First-principles data

bare Cu(110), reaction Ru(tmm)(CO)3 → Ru(tmm)(CO)2* + CO* (Ru(tmm)(CO)3 = tricarbonyl(trimethylenemethane)ruthenium), 1.08 nm² cell; optB88-vdW//r²SCAN+rVV10 (remark: r2SCAN+rVV10 missed its lab check on barriers; a higher saddle may lie on the way); TS energy relative to separated reactants -1.23 eV
clean TiN (100) facet, inhibitor layer of CF3C2H4SH (bound by CF3C2H4SH → C3H4SF3* + ½ H2), simulation cell cross-section 1.78 nm²; RPBE//r²SCAN+rVV10 (remark: r2SCAN+rVV10 missed its lab check on layers' densities and losses; its electronic state is in doubt; the full layer is bonded otherwise than a lone molecule); number of molecules per unit area at saturation (until sites run out or further molecules gain over 0.7 eV less than the first) 4.5 molecules per nm²